| Compound | Case | Functional | Remark | Result |
|---|---|---|---|---|
| methylated amorphous SiO2 (a model of SiOCH), with 2.8 Si-CH3 and 1.4 OH per nm², carrying the product of O-H* + Ru(EtCp)(NC4H4) → O-Ru(EtCp)* + pyrrole | reaction Ru(EtCp)* + H2 → RuH* + EtCpH, 1.45 nm² cell | r²SCAN+rVV10 | not checked against measurements; one patch of a glass that a learned potential made; the reference surface relaxed to a lower form; the slab may have a lower form | net reaction energy with reactants and products at infinite separation 3.16 eV; annealed-surface reaction energy, separated reactants to separated products 2.99 eV |
| β-Si3N4(0001) with 6.0 Si-H and 6.0 NH per nm² | reaction N-H* + HfCp(NMe2)3 → N-Hf(C5H5)(NMe2)2* + HNMe2 (HfCp(NMe2)3 = (cyclopentadienyl)tris(dimethylamido)hafnium), 1.50 nm² cell | optB88-vdW//r²SCAN+rVV10 | not checked against measurements | net reaction energy with reactants and products at infinite separation 0.03 eV |
| bare W(110) | reaction [C2H5O]* + MoO2Cl2 → Cl* + [C2H5O]MoO2Cl* at a full inhibitor layer of ethanol (bound by EtOH → C2H5O* + ½ H2; 6.7 per nm²), less one molecule per cell,, 1.48 nm² cell | r²SCAN+rVV10 | not checked against measurements; other bonds change too; the reference layer relaxed to a lower form | energy change of reaction from isolated reactants to adsorbed products -4.67 eV; net reaction energy with reactants and products at infinite separation -0.54 eV |
| bare Rh(111) | reaction Ru(EtCp)2 → Ru(EtCp)* + EtCp* (Ru(EtCp)2 = bis(ethylcyclopentadienyl)ruthenium) at a full inhibitor layer of aniline (bound by aniline → C6H6N* + ½ H2; 3.0 per nm²), 0.99 nm² cell | optB88-vdW//r²SCAN+rVV10 | not checked against measurements; a product has no bond to the surface, and might desorb; its electronic state is in doubt; r2SCAN+rVV10's magnetism here may be an artefact; the inhibitors move aside, over an unknown barrier | energy change of reaction from isolated reactants to adsorbed products 1.21 eV |